First-principles data

According to r²SCAN+rVV10, a surface Hf atom (bonded to 5 O, F and H; 3.4 Å below the adsorbate-free surface's top heavy atom) beside intact adsorbed SiHMe3 on am-HfO2 with a surface F concentration of 6.7 at./nm² (surface coverage 0.84 nm⁻²) (remark: one small patch, and a learned potential made the glass; the surface is metastable, as it has a lower form) has a smallest bonded Hf–O distance of 1.96 Å, a largest bond length d(Hf–O) of 2.50 Å, a Hf–F bond length of 2.10 Å and a Hf–H bond length of 2.18 Å.